Computed values

With RPBE, we obtain for Ti segregated at the fcc Ir Σ5 (210)[001] symmetric tilt GB (boundary loaded with 1.21 solute atoms per nm²) (remark: the same calculation in r2SCAN missed its lab check) an E_seg at the most stable site (reference: most stable site in bulk Ir, negative = bound) of -0.11 eV.